Calculated properties

1. wurtzite zinc sulfide in No. 186, started as wurtzite: AM05 (remark: doubtful: it includes the strain energy of another functional's geometry) energy per atom referenced to the R3m structure 0.64 meV atom⁻¹
2. MoTaN₂ in No. 194: rSCAN DOS near EF (about ±0.2 eV) 0.316 states/eV per atom
3. ordered Na₀.₅Li₀.₅Ta₀.₅Nb₀.₅S₃ in No. 146: DFT (PBE) density ρ 3.961 g/cm3, mean distance to the closest neighbouring atom 2.387 Å, a-axis lattice constant 6.520 Å, c 16.95 Å, average distance from the S site to the atoms in its nearest-neighbour shell 2.568 Å
4. ordered ZrGe₀.₅Si₀.₅O₄ in No. 82, +0.8% uniaxial strain along [100]: HSE06@PBE calculated minimum direct energy gap 6.158 eV
5. BiLi₂SbO₆ in No. 146, -0.8% biaxial strain in the (0001) plane: DFT-LDA (remark: doubtful) hole conductivity effective mass (directional harmonic mean) 3.304 mₑ
6. TaGaC₂ in No. 186: RPBE calculated minimum direct energy gap 1.201 eV
7. NiCoK₂O₄ in No. 164: rSCAN maximum atom-resolved spin moment 3.064 μB
8. wurtzite zinc oxide, +3% shear strain between [11-20] and [0001]: DFT-LDA lowest Γ-point phonon frequency excluding acoustic modes (imaginary reported as negative) 94.29 cm^-1